Calculated properties

Formula  Space group  System  Method  Remark  Result
HfZrO4  P21  Au on Hf's site, an ordered alloy  G0W0@r2SCAN + r2SCAN relaxation energies  spin-orbit coupling matters here, and is left out; less sure for a partly filled d or f shell; the host's gap may be too narrow; not converged with the cell's size; not checked against measurements  (+1/0) donor level above the valence band 1.27 eV; (0/−1) acceptor level above the valence band 1.43 eV; (−1/−2) double acceptor level above the valence band 2.94 eV; (−2/−3) triple acceptor level above the valence band 3.17 eV
4H-SiC  -  Sc–Be complex (Sc(Si)–Be(Si)), most stable configuration of each charge state  DD-r2SCAN  its two charges lie on unlike sites or axes; not checked against measurements  (−1/−2) double acceptor level above the valence band 1.20 eV; linear pressure coefficient of ε(-1/-2) − E_VBM 24 meV/GPa; pressure coefficient of the (-1/-2) transition level relative to the conduction band, as depth below the CBM -21 meV/GPa
rhombohedral perovskite LaAlO3  -  Sr–F complex (Sr(La)–F(O)), most stable configuration of each charge state  DD-r2SCAN  not checked against measurements  (+1/0) donor level above the valence band 0.50 eV
cubic diamond (C)  -  H–B complex (H(i)–B(C)), spin-polarized, total moment 1 μB at charge state -1 and 0 μB at charge state -2  HISS  the pair isn't bound at some charges; this method missed its lab check  (−1/−2) double acceptor level above the valence band 5.58 eV; (−1/−2) double acceptor level below the conduction band 0.44 eV
Ge4Se3S  P-1  Nb on Ge's site, an ordered alloy, on the 2i site with 1 S + 2 Se neighbours at a mean 2.53 Å  DD-RSH-CAM  less sure for a partly filled d or f shell  (+1/0) donor level above the valence band 0.57 eV; (+1/0) donor level below the conduction band 0.84 eV; (0/−1) acceptor level above the valence band 1.24 eV; (0/−1) acceptor level below the conduction band 0.17 eV
sapphire (Al2O3)  -  Ta-for-Al substitution, spin-polarized, total moment 0 μB at charge state +2 and 1 μB at charge state +1  DD-r2SCAN  -  (+2/+1) double donor level above the valence band 5.31 eV; (+2/+1) double donor level below the conduction band 4.84 eV
ordered Mg0.5Zn0.5O  Pmc21, no. 26  interstitial P atom, alloy with an ordered atomic arrangement  hybrid DFT (HSE06)  a lower state may be missing; the host's gap may be too narrow; this method missed its lab check  (+3/+1) transition level above the valence band 2.54 eV; (+3/+1) transition level below the conduction band 1.33 eV; (+1/0) donor level above the valence band 2.80 eV; (+1/0) donor level below the conduction band 1.06 eV
MgZn3Se4  P-43m  Ag on Mg's site, an ordered alloy  DD-RSH-CAM  less sure for a partly filled d or f shell; this method missed its lab check  (+1/0) donor level above the valence band 0.47 eV; (+1/0) donor level below the conduction band 2.90 eV; (0/−1) acceptor level above the valence band 0.84 eV; (0/−1) acceptor level below the conduction band 2.53 eV
added Ni atom in a-GeO2  -  energetically preferred site of each cell, arithmetic mean over cells  HSE06 on r2SCAN geometries  not checked against measurements; a learned potential made the glass; charge or spin leaves the guest in some cells; an electronic state is unsure; inside a band  (0/−1) acceptor level above the valence band 5.43 eV
monoclinic HfO2  P21/c, no. 14  W–Ca complex (W(Hf)–Ca(Hf)), most stable configuration of each charge state  hybrid DFT (HSE06)  not checked against measurements  (0/−1) acceptor level above the valence band 3.33 eV; linear pressure coefficient of ε(0/-1) − E_VBM 10 meV/GPa; pressure coefficient of the (0/-1) transition level relative to the conduction band, as depth below the CBM -9 meV/GPa
alpha-quartz SiO2  P3221, no. 154  vacancy–F complex (V(O)–F(O)), spin state with total moment 0 μB for defect charge +3 and 1 μB for defect charge +2, metastable form of the defect at charge +3  hybrid DFT (HSE06)  one charge is never the lowest (negative U); the pair isn't bound at some charges; an unsure charge correction  (+3/+2) triple donor level above the valence band 1.01 eV; (+3/+2) triple donor level below the conduction band 6.82 eV
β-Ga2O3  C2/m  Cd on Ga's site, in its lowest form at each charge  hybrid DFT (HSE06)  not checked against measurements  (+1/0) donor level above the valence band 0.56 eV; linear pressure coefficient of ε(+1/0) − E_VBM 9 meV/GPa; pressure coefficient of the (+1/0) transition level relative to the conduction band, as depth below the CBM 38 meV/GPa
α-MoO3  Pnma  interstitial W  r2SCAN+rVV10 with HSE06 band edges  a lower state may be missing; spin-orbit coupling matters here, and is left out; less sure for a partly filled d or f shell; an unsure finite-size correction; a charge may not be stable; the host's gap is unsure  (+5/+4) transition level above the valence band 1.66 eV; (+5/+4) transition level below the conduction band 1.59 eV
cristobalite-like GeSe2  I-42d, no. 122  Ru-for-Ge substitution  hybrid DFT (HSE06)  less sure for a partly filled d or f shell; a lower state may be missing; the host's gap may be too narrow  (0/−1) acceptor level above the valence band 1.46 eV; (0/−1) acceptor level below the conduction band 0.99 eV; (−1/−3) transition level above the valence band 2.08 eV; (−1/−3) transition level below the conduction band 0.36 eV
ordered Ga0.875Al0.125As  F-43m, no. 216  K-for-Ga substitution, ordered alloy, 24g site, CN = 4 (As), mean bond 2.46 Å  DD-RSH-CAM  spin-orbit coupling matters here, and is left out  (0/−1) acceptor level above the valence band 0.56 eV; (0/−1) acceptor level below the conduction band 1.15 eV; (−1/−2) double acceptor level above the valence band 0.89 eV; (−1/−2) double acceptor level below the conduction band 0.82 eV
2H-WSe2  P63/mmc, no. 194  Re-for-W substitution, spin-polarized, total moment 1 μB at charge state 0 and 0 μB at charge state -1  DFT (r2SCAN)  one charge would lose its carrier to a band; probably too deep; this method missed its lab check  (0/−1) acceptor level above the valence band 1.17 eV; (0/−1) acceptor level below the conduction band -0.09 eV
wurtzite GaN  P63mc  interstitial Ta, net spin 1 μB at charge +4 and 0 μB at charge +3, in a metastable form at charge +3  DFT (r2SCAN)  the same atoms are lower as another defect; this method missed its lab check  (+4/+3) transition level above the valence band 0.65 eV; (+4/+3) transition level below the conduction band 1.71 eV
rhombohedral YOF  -  interstitial Au atom  G0W0@r2SCAN + r2SCAN relaxation energies  a lower state may be missing; the guest may have taken a host atom's site; spin-orbit coupling matters here, and is left out; less sure for a partly filled d or f shell; the host's gap may be too narrow; not converged with the cell's size; not checked against measurements  (+1/−1) transition level above the valence band 4.61 eV
an extra Mo atom in amorphous SiO2 of ordinary density, built by bond switching  -  mean over cells' lowest sites  DD-PBE0 on r2SCAN geometries  not checked against measurements; the glass is a bond-switching model  (+3/+2) triple donor level above the valence band 2.34 eV; (+2/+1) double donor level above the valence band 5.08 eV; (+1/0) donor level above the valence band 6.77 eV
cubic Y2O3  -  Sn-for-Y substitution, yttrium site having 6 oxygen neighbours, mean distance 2.28 Å, excess of spin-up over spin-down worth 0 μB at charge +1 and 1 μB at charge 0  HISS  one charge is never the lowest (negative U); this method missed its lab check  (+1/0) donor level above the valence band 5.33 eV; (+1/0) donor level below the conduction band 1.10 eV
added Mo atom in a-AlN  -  energetically preferred site of each cell, arithmetic mean over cells  r2SCAN+rVV10 on r2SCAN geometries  not checked against measurements; a learned potential made the glass  (+3/+2) triple donor level above the valence band 0.61 eV; (+2/+1) double donor level above the valence band 0.89 eV; (+1/0) donor level above the valence band 1.77 eV
β-Si3N4  -  H–H complex (H(i)–H(i)), spin state with total moment 1 μB for defect charge -1 and 0 μB for defect charge -2, metastable form of the defect at charge -1  HISS  one charge is never the lowest (negative U); the pair isn't bound at some charges; this method missed its lab check  (−1/−2) double acceptor level above the valence band 2.93 eV; (−1/−2) double acceptor level below the conduction band 3.69 eV
orthorhombic Ta3N5  -  Au-for-Ta substitution, site 8f (6 × N, mean bond length 2.09 Å)  r2SCAN with HSE06 band edges  spin-orbit coupling matters here, and is left out; less sure for a partly filled d or f shell  (0/−2) transition level above the valence band 1.31 eV; (0/−2) transition level below the conduction band 0.96 eV; (−2/−4) transition level above the valence band 1.50 eV; (−2/−4) transition level below the conduction band 0.77 eV
zinc-blende BP  -  Bi-for-B substitution  r2SCAN with HSE06 band edges  spin-orbit coupling matters here, and is left out; an unsure finite-size correction  (+2/+1) double donor level above the valence band 0.76 eV; (+2/+1) double donor level below the conduction band 1.20 eV
diamond cubic Si  Fd-3m, no. 227  S–Pt complex (S(Si)–Pt(Si)), spin-polarized, total moment 0 μB at charge state +2 and 1 μB at charge state +1  DD-r2SCAN  -  (+2/+1) double donor level above the valence band 0.26 eV; (+2/+1) double donor level below the conduction band 0.89 eV
magnesium oxide (MgO)  Fm-3m, no. 225  Hg-for-Mg substitution, spin-polarized, total moment 2 μB at charge state +2 and 1 μB at charge state +1  DD-r2SCAN  -  (+2/+1) double donor level above the valence band 1.41 eV; (+2/+1) double donor level below the conduction band 7.21 eV
stibnite Sb2S3  -  Ta-for-Sb substitution, Wyckoff 4c, CN = 5 (S), d_avg = 2.70 Å  DD-RSH-CAM  a lower state may be missing; spin-orbit coupling matters here, and is left out; less sure for a partly filled d or f shell; a charge may not be stable  (−1/−2) double acceptor level above the valence band 1.62 eV; (−1/−2) double acceptor level below the conduction band 0.19 eV
HfSiO4  I41/amd, no. 141  P–P complex (P(Si)–P(Si)), most stable configuration of each charge state  DFT (r2SCAN)  the pair may not be bound; not checked against measurements  (+2/0) transition level above the valence band 4.60 eV; linear pressure coefficient of ε(+2/0) − E_VBM 17 meV/GPa; pressure coefficient of the (+2/0) transition level relative to the conduction band, as depth below the CBM 8 meV/GPa
added Sn atom in a-TiO2  -  energetically preferred site of each cell, arithmetic mean over cells  HSE06 on r2SCAN geometries  not checked against measurements; a learned potential made the glass; a charge between them is left out, as it didn't stay on the guest  (+4/+2) transition level above the valence band 3.01 eV
MgAl2O4 spinel  Fd-3m, no. 227  interstitial Pt atom  DD-RSH-CAM  a lower state may be missing; spin-orbit coupling matters here, and is left out; less sure for a partly filled d or f shell; the host's gap may be too wide; the guest may have taken a host atom's site; this method missed its lab check  (+4/+2) transition level above the valence band 3.53 eV; (+4/+2) transition level below the conduction band 5.71 eV
wurtzite AlN  P63mc, no. 186  S–Li complex (S(N)–Li(Al)), most stable configuration of each charge state  hybrid DFT (HSE06)  its two charges lie on unlike sites or axes; not checked against measurements  (+1/0) donor level above the valence band 0.83 eV; linear pressure coefficient of ε(+1/0) − E_VBM -2 meV/GPa; pressure coefficient of the (+1/0) transition level relative to the conduction band, as depth below the CBM 46 meV/GPa
zinc tin oxide (Zn2SnO4)  P4122, no. 91  Er-for-Sn substitution  DD-RSH-CAM  a charge may not be stable; the host's gap may be too wide; this method missed its lab check; 4f levels left out  (0/−1) acceptor level above the valence band 1.88 eV; (0/−1) acceptor level below the conduction band 2.90 eV